Calculated properties

- monoclinic HfO₂, (Hᵢ + Hᵢ) complex, total magnetization (μB): 0 for q = 0, 1 for q = -1: DFT-r2SCAN (remark: one charge is never the lowest (negative U); one charge would lose its carrier to a band; such values missed their lab check) reorganization energy in charge state 0, from the optimized geometry of charge state -1 1.43 eV
- low quartz (SiO₂), point defect Liᵢ, total magnetization (μB): 1 for q = 0, 0 for q = -1: DFT-r2SCAN (remark: one charge is never the lowest (negative U); such values missed their lab check) reorganization energy in charge state 0, from the optimized geometry of charge state -1 2.13 eV